Computed values

When cadmium replacing zinc in SrCaZnPAs in #36 (on 1 of 6 sublattice sites) is calculated with DD-r2SCANH+SOC, the computed maximum gap around the Fermi energy is 1.645 eV and the computed energy gap between occupied and unoccupied states is 1.645 eV.